Computed values

formula, method, remark, "energy change on forming the dimer from two monomers, per dimer [eV]"
gaseous InBr3, HSE06-D3(BJ)//r2SCAN+rVV10, only r2SCAN+rVV10 has a lab check's verdict, -1.22
gaseous Ga(NMe2)3, rev-vdW-DF2//r2SCAN+rVV10, only r2SCAN+rVV10 has a lab check's verdict, -1.49